Within r²SCAN, a (1 1 0)-oriented Al1 Ni1 Sc1 surface (space group Cmcm) (non-spin-polarized) is found to have a surface energy of 1.76 J/m2.
Within r²SCAN, a (1 1 0)-oriented B2 Mg3 N4 surface (space group P42/nnm) is found to have a surface energy of 0.43 J/m2.
The (101) surface of LiCuO2 (space group P21/c) was studied in r²SCAN+U+rVV10, where its surface energy equals 1.19 J/m2.
The (100) surface of TaNi2Ru (space group Ama2) (no spin) was studied in r²SCAN, where its surface energy equals 2.57 J/m2.
a (1 1 2)-oriented Lu1 Pt5 Si1 surface (space group P4/mmm) was studied in r²SCAN, where its surface energy equals 1.84 J/m2.
a (0 1 0)-oriented O32 Sb2 Sn23 Sr7 surface (space group P1) was studied in r²SCAN (remark: may be polar), where its surface energy equals 0.37 J/m2.
a (10-17)-oriented Au4 Hf3 O8 surface (space group R-3m) was studied in r²SCAN (remark: may be polar), where its surface energy equals 1.08 J/m2.
The (100) surface of HgAl2SiO6 (space group C2) was studied in r²SCAN, where its surface energy equals 1.51 J/m2.